Simulation summary

Compound  System  Functional  Remark  Result
gas-phase reaction MoCl4(NCMe)2 + NH3 → MoCl3(NH2)(NCMe)2 + HCl  NCMe: acetonitrile  ωB97M(2)//PBE0-D3(BJ)  not checked against measurements  reaction enthalpy ΔHr at T = 298 K 35.8 kJ/mol
gas-phase reaction RhCl(PF3)2 → RhCl(PF3) + PF3  -  ωB97M(2)//PBE0-D3(BJ)  not checked against measurements; spin-orbit coupling is treated only roughly; a ground state's spin is unsure  reaction enthalpy ΔrH at T = 298 K 222.3 kJ/mol
gas-phase reaction MoO2Br → MoOBr + O  -  optB88-vdW//PBE0-D3(BJ)  not checked against measurements  reaction enthalpy ΔrH at T = 298 K 673.8 kJ/mol
gas-phase reaction cyclo[CH(CH3)CH2CH2CH2CH2CH2] → cyclo[CH(CH3)CH2CH2CHCHCH2] + H2  -  ωB97M-V//PBE0-D3(BJ)  not checked against measurements  reaction enthalpy ΔrH at T = 298 K 123.1 kJ/mol
gas-phase reaction Al(CH3CH(CH2)CH3)Cl2 → Al(CH3)Cl2 + CH3CHCH2  -  ωB97M(2)//PBE0-D3(BJ)  not checked against measurements  reaction enthalpy ΔrH at T = 298 K 82.1 kJ/mol
the gas-phase reaction CO → C + O  -  CCSD(T)//PBE0-D3(BJ)  not checked against measurements  reaction enthalpy ΔrH at T = 298 K 1059.3 kJ/mol
gas-phase reaction NbMe5 + H2O → NbMe4(OH) + CH4  -  r²SCAN-D4//PBE0-D3(BJ)  not checked against measurements  reaction enthalpy ΔHr at T = 298 K -167.6 kJ/mol
gas-phase reaction Pt(MeCp)Me3 + HF → PtMe3F + MeCpH  -  ωB97M-V//PBE0-D3(BJ)  not checked against measurements  reaction enthalpy ΔHr at T = 298 K 131.6 kJ/mol; reaction Gibbs free energy at 298 K and 1 bar 116 kJ/mol; reaction Gibbs free energy at 500 K and 1 bar 105 kJ/mol; reaction Gibbs free energy at 700 K and 1 bar 95 kJ/mol
gas-phase reaction SiH(NMe2)3 + NH3 → SiH(NH2)(NMe2)2 + HNMe2  -  ωB97M(2)//PBE0-D3(BJ)  not checked against measurements  reaction enthalpy ΔHr at T = 298 K 5.4 kJ/mol
the gas-phase reaction Ti(N(CH3)2)4 → Ti(CH3NCH2)(N(CH3)2)2 + HN(CH3)2  -  CCSD(T)//PBE0-D3(BJ)  not checked against measurements  reaction enthalpy ΔrH at T = 298 K 213.5 kJ/mol
gas-phase reaction CH2CCHC(CH2)OH → CH2C(OH)CHCCH + H  -  r²SCAN+rVV10//PBE0-D3(BJ)  not checked against measurements  reaction enthalpy ΔrH at T = 298 K 331.6 kJ/mol
gas-phase reaction Co(CO)4 → Co(CO)3 + CO  -  ωB97M-V//PBE0-D3(BJ)  this method missed its lab check; unsure, as CCSD(T) disagrees  reaction enthalpy ΔrH at T = 298 K 104.3 kJ/mol
gas-phase proton-transfer reaction SiH₂Cl₂ + HCOOH → SiH₂ClOCHO + HCl  -  ωB97M-V//ωB97X-D3(BJ)  -  enthalpy change of the reaction at 298 K 4.2 kJ/mol; reaction Gibbs free energy (T = 100 °C, p = 1 bar) 10.9 kJ/mol; reaction Gibbs free energy (T = 200 °C, p = 1 bar) 12.8 kJ/mol; reaction Gibbs free energy (T = 300 °C, p = 1 bar) 14.6 kJ/mol; reaction Gibbs free energy (T = 400 °C, p = 1 bar) 16.3 kJ/mol
gas-phase reaction AlH2Br → AlBr + H2  -  rev-vdW-DF2//PBE0-D3(BJ)  not checked against measurements  reaction enthalpy ΔrH at T = 298 K 51.0 kJ/mol
gas-phase reaction GaMe2(OEt) → GaMe2(OH) + C2H4  -  CCSD(T)//PBE0-D3(BJ)  not checked against measurements  reaction enthalpy ΔHr at T = 298 K 49.2 kJ/mol
gas-phase reaction SiF3(OEt) → SiHF3 + MeCHO  -  PBE0-D3(BJ)  not checked against measurements  reaction enthalpy ΔHr at T = 298 K 179.6 kJ/mol; reaction entropy change at 298 K, 1 bar 163 J/(mol K)